Computed values

Calculations on the polar Pca2₁ phase of ZrO2 with 6.25 cat.% Ga and compensating vacancies on 1.56% of O sites ((001) layer strained biaxially by +3%, random alloy modelled by a single Zr30Ga2O63 SQS, no domain walls, long axis as 1 and polarization direction as 3, fluorite taken as the nonpolar reference) with r2SCAN+rVV10 (remark: not checked against measurements; the polar phase is strongly distorted) yield a piezoelectric strain coefficient d33,f of a clamped thin film, normal to the film plane of -6.59 pm/V.
Calculations on the reaction WH2Cp2* → WH2(Cp)* + (Cp)* on W(110) with harmonic transition-state theory on optB88-vdW//rev-vdW-DF2 (remark: the same calculation in rev-vdW-DF2 missed its lab check on barriers; the barrier may be too low, as DFT didn't follow the whole path; the barrier may be far too high, as the path may not begin at the reactant's lowest pose; it probably has a faster way to split) yield a lg(k_fwd/s⁻¹) at 200 °C of 7.5, a lg(k_fwd/s⁻¹) at 300 °C of 8.4, a lg(k_fwd/s⁻¹) at 400 °C of 9.0, a log₁₀(k_−1/s⁻¹), reverse step, per site with θ = 1 for each reacting adsorbate, T = 300 °C of 5.1 and a log10 of the reaction probability per gas-surface collision at 300 °C of 0.0.
With PBEsol ΔSCF on r2SCAN+rVV10 geometries, we obtain for a surface N atom (bonded to 2 H and Si, and to Al of the adsorbate; donating an H bond to N; 0.1 Å below the adsorbate-free surface's top heavy atom) beside intact adsorbed AlMe2Cl on Si(100)-(2×1), with one NH2 and one H on each dimer, and every NH2 on the same side of the row (coverage 0.85 per nm²) (remark: its lab check passed, but had no case like this) a N 1s core-level binding energy (CLBE, from the surface's pre-adsorption vacuum level, aligned to one measured peak) of 403.38 eV.
With LC-ωPBE-D3(BJ)/SMD//B3LYP-D4, we obtain for Ti–N bond cleavage in Ti(OH)3-NHTi(OH)3 (a cluster model of an oxidized titanium nitride surface) by HCl in aqueous solution (1 M pre-complexed etchant, +3 explicit H2O, new metal-ligand bond forms first) (remark: this method missed its lab check; the change with temperature is unreliable; the metal has fewer neighbors than in many solids, so may react far more easily than its film; the metal may hold too few waters; ωB97M-V's barriers on metals are below measured ones; forms with a further bridge, which can be much lower, were left out) a decadic logarithm of the Eyring–Polanyi rate per bond in s⁻¹ at 80 °C with the pre-formed etchant complex at 1 mol dm⁻³ of 8.0.
Calculations on the gas-phase reaction [Ga(NEt2)3]2 → 2 Ga(NEt2)3 with PBE0-D3(BJ) (remark: not checked against measurements) yield a Δ_dissH(298 K) of 144.6 kJ/mol and a ΔS_rxn at 298 K and 1 bar of 269 J/(mol K).
Calculations on the gas-phase reaction Mn(nacnac)2 → Mn(nacnac) + nacnac (nacnac: N,N'-dimethyl-2,4-pentanediiminato) with PBE0-D3(BJ) (remark: not checked against measurements) yield a bond dissociation energy at 298 K (as an enthalpy) of 396.3 kJ/mol and a ΔS_rxn at 298 K and 1 bar of 207 J/(mol K).
Calculations on a Ga atom (bonded to 4 O; 2.54 Å from the defect) at interstitial H (charge -1; as a hydroxyl; nearest metals Ga at 2.5 Å, Ga at 2.6 Å, Ga at 2.6 Å, In at 2.9 Å and In at 2.9 Å) in non-crystalline In–Ga–Zn oxide with [In]:[Ga]:[Zn] = 2:3:1 with HSE06 on r2SCAN geometries (remark: such values missed their lab check; a learned potential made the glass; it may ionize in a larger cell; metals trap two of the electrons, and in HSE06 such forms are almost never as stable as charge +1) yield a C_Q (e²qQ/h) of ⁷¹Ga of -31.1 MHz.
With r2SCAN+rVV10, we obtain for a free-standing (100) film of 6 cation layers cut from monoclinic (P21/c) Hf0.5Zr0.5O2 (Hf and Zr in alternate planes, with 1 HF taken up on each face per 27 Å² cell) (remark: the same calculation in HSE06 missed its lab check; sensitive to the arrangement of H; the k-mesh can miss a band edge) a depth of the bulk valence band maximum below the average of the two surface vacuum levels of 8.28 eV.
Calculations on wurtzite AlN with B on 16.7% of the cation sites, with the dopants confined to every second basal plane (stress-free, Al40B8N48 cell, lowest unconstrained path found for polarization reversal in 48 formula units) with DFT (LDA) (remark: not checked against measurements) yield an energy barrier to polarisation reversal, ΔEb of 87.2 meV per formula unit.
Calculations on Si solute at the Σ9 (221)[1-10] STGB in fcc Ir (interstitial, 4.51 solute atoms/nm²) with LAK + Landauer transport (remark: the same calculation in r2SCAN missed its lab check on pure metals' clean boundaries; may not be converged) yield an impurity-induced excess boundary resistance (resistance × area) of 0.065 fΩ m², a RA product of 0.739 fΩ m², a ⟨R⟩, average electron reflection probability of 58.7 % and a Landauer conductance per unit area of 0.7943 ×10¹⁵ S/m².
Calculations on the gas-phase dissociation ZrCl3(OiPr)⁺ → ZrCl2(OiPr) + Cl⁺ with ωB97M-V//ωB97X-D3(BJ) (remark: not checked against measurements) yield a D(0 K) of 7.89 eV.
With r2SCAN+rVV10, we obtain for the etch step *NiCl + *Cl → NiCl2(g) (the Ni is an adatom, and takes Cl from the terrace) on NiAl(110) with 1.1 Cl per nm² on its terrace (0.92 nm² surface cell) (remark: the open-shell product is less sure) a zero-point correction to the reaction energy to the separated products of -0.03 eV.
With HSE06 on r2SCAN geometries, we obtain for an O atom (bonded to 1 In and 2 Ga; 2.77 Å from the defect) at interstitial H (charge -1; as a hydroxyl; nearest metals Ga at 2.4 Å, In at 2.7 Å, Ga at 2.7 Å, In at 2.9 Å and Ga at 3.2 Å) in InGaZnO4 (amorphous, quench rate = 3 K/ps) (remark: such values missed their lab check; a learned potential made the glass; it may ionize in a larger cell; metals trap two of the electrons, and in HSE06 such forms are almost never as stable as charge +1) an electric quadrupole coupling constant C_Q of the O-17 nucleus of 6.21 MHz.
With rev-vdW-DF2, we obtain for the splitting of surface-bound SiFI into surface-bound SiI and one fluorine adatom on the nickel/silicon-terminated (010) face of NiSi (b the shortest axis, c the longest) (remark: not checked against measurements) a ΔE_rxn (species adsorbed separately) of -0.15 eV.
Calculations on gaseous As(tBu)Cl2 (name: (tert-butyl)dichloroarsine) with CCSD(T)//ωB97X-D3(BJ) (remark: not checked against measurements) yield an adiabatic ionization energy (AIE) of 8.90 eV, an adiabatic electron affinity EA_ad of 1.22 eV and a VDE of the anion of 2.95 eV.
With optB88-vdW//rev-vdW-DF2, we obtain for cubic Sc2O3 (remark: not checked against measurements) a Gibbs energy of formation, harmonic approximation, 200 °C, O2 pressure 1 bar, from solid Sc of -3.555 eV per atom, a Gibbs energy of formation, harmonic approximation, 300 °C, O2 pressure 1 bar, from solid Sc of -3.496 eV per atom and a Gibbs energy of formation, harmonic approximation, 400 °C, O2 pressure 1 bar, from solid Sc of -3.437 eV per atom.
With rev-vdW-DF2, we obtain for cyclo[C(CH2CH3)(SiH3)CHCHCHCH] adsorbed on Si-terminated CoSi2(111) a vibrational zero-point energy change accompanying adsorption of 0.02 eV, a sum of net atomic Bader charges over the adsorbate of 0.03 e, a ΔΦ (after minus before adsorption) at one adsorbate per 1.12 nm² of -0.45 eV and an ω_max of the adsorbate (harmonic) of 3130 cm-1.
Calculations on the gas-phase dissociative electron attachment e⁻ + (CF3)2C=CH2 → CF3C(CF2)CH2⁻ + F (parent molecule: hexafluoroisobutene) with CCSD(T)//ωB97X-D3(BJ) (remark: not checked against measurements) yield a 0 K thermochemical limit for the reaction of 3.66 eV.
Calculations on a Ga atom (bonded to 5 O; 3.89 Å from the defect) at interstitial H (charge -1; as H on metal; nearest metals Ga at 1.6 Å, Zn at 1.9 Å, Ga at 2.5 Å, Zn at 3.2 Å and Zn at 3.5 Å) in non-crystalline In–Ga–Zn oxide with [In]:[Ga]:[Zn] = 1:3:6 with LAK on r2SCAN geometries (remark: such values missed their lab check; a learned potential made the glass; usually not the lowest form at this charge) yield a C_Q (e²qQ/h) of ⁷¹Ga of -18.1 MHz.
With ωB97M-V//PBE0-D3(BJ), we obtain for gaseous YBr2 a ground-state multiplicity of 2.
Calculations on C [Fd-3m, no. 227] ((111)[11-2] shear superimposed on a constant hydrostatic tensile stress of 2 GPa, other stress components relaxed, stress and strain relative to the hydrostatic state) with DFT-r2SCAN (remark: not checked against measurements) yield a theoretical shear strength at the first true-stress peak of 96.2 GPa and an engineering shear strain γm corresponding to the stress maximum of 30.2 %.
Calculations on the gas-phase ion-pair formation e⁻ + SnH2(NH3) → SnH2⁻ + NH3⁺ + e⁻ with B2GP-PLYP-D3(BJ)//ωB97X-D3(BJ) (remark: not checked against measurements) yield a 0 K thermochemical limit for the reaction of 9.74 eV.
Calculations on In incorporated on the Sn sublattice (InSn) in rutile SnO2 [P42/mnm, no. 136] (energetically preferred configuration in each charge state) with HSEsol (remark: not checked against measurements) yield a relaxation volume at charge +1, Fermi level at the top of the valence band of 6.2 Å^3 and a V_rel (q = +1, EF = CBM) of 14.8 Å^3.
Calculations on gaseous HNsBu2 (name: di-sec-butylamine) with ωB97X-D3(BJ) yield a r_min(C–H bond) of 1.100 Å, a largest carbon–hydrogen bond length of 1.112 Å, a r_min(C–C bond) of 1.526 Å, a longest bond distance R(C–C) of 1.533 Å, a bond distance d(C–N) of 1.466 Å and a bond distance d(N–H) of 1.013 Å.
With DFT-PBEsol, we obtain for the Σ85 (11 7 0)[001] symmetric tilt grain boundary in bcc Mo (remark: not checked against measurements) a work of separation of 4.82 J m⁻².
With r2SCAN on r2SCAN+rVV10 geometries, we obtain for reacted H2S (split into SH (on Ta) and H (on Ta)) on clean c-TaN(100) with a distorted structure (adsorbed at an areal density of 0.65/nm²) (remark: the thin slab distorts; the surface is metastable, as it has a lower form; other products may be lower) an adsorbate-modified work function of 3.66 eV.
Calculations on TiO2 (anatase, 12 f.u.) with 2 of the Ti sites occupied by In and 1 of the O sites vacant (lowest in energy of the arrangements tried, cell shape and volume relaxed, space group P1, parent anatase cell axes with a ≤ b) with DFT-PBEsol (remark: not checked against measurements) yield a unit-cell dimension a of 3.761 Å, a cell parameter along the b axis of 3.868 Å, a unit cell parameter c of 9.994 Å, a formula unit volume Vfu of 36.35 Å^3 and a max(abs(α − 90°), abs(β − 90°), abs(γ − 90°)) of 0.9 degrees.
With DFT-r2SCAN, we obtain for (10-11) cleavage of Si3N4 [P63/m, no. 176] (β-Si3N4-type structure, cut between atomic planes 0.26 Å apart, with N outermost on both sides) (remark: not checked against measurements; may depend on the slab's thickness) a relaxed work of separation W_sep in the 1×1 surface cell (both surfaces combined) of 6.20 J m⁻².
Calculations on gaseous Cu(hfac)(cod) (cod: 1,5-cyclooctadiene, hfac: hexafluoroacetylacetonate) with PBE0-D3(BJ) yield a μD of 4.75 D, an E(HOMO) of -6.84 eV, a calculated E_LUMO − E_HOMO of 4.65 eV, a zero-point energy (ZPE) of 656.2 kJ/mol and a standard entropy S° at 298 K of 639 J/(mol K).
With r2SCAN-D4//ωB97X-D3(BJ), we obtain for the gas-phase dissociative electron attachment e⁻ + GaF3(thf) → GaF3⁻ + THF (thf: tetrahydrofuran) (remark: not checked against measurements) a 0 K thermochemical limit for the reaction of -0.49 eV.
With DD-RSH-CAM, we obtain for an interstitial Cl atom (Cl_i) in rutile MgF2 [P42/mnm, no. 136] (remark: a lower state may be missing; a further charge may be stable; this method missed its lab check) a lowest stable defect charge state of -1 e.
Calculations on molybdenum atom in place of scandium at the Σ5 [001](310) symmetric tilt grain boundary in L12 Al3Sc (most stable site, solute coverage of 1 atom per 1.06 nm²) with DFT-r2SCAN yield a distance from the Mo solute to the nearest Al atom of 2.71 Å, a distance from the Mo solute to the nearest Sc atom of 3.52 Å, an atoms-in-molecules (AIM) charge of the Mo solute atom of -1.64 e and an atomic volume of the Mo solute (Voronoi) of 16.3 Å^3.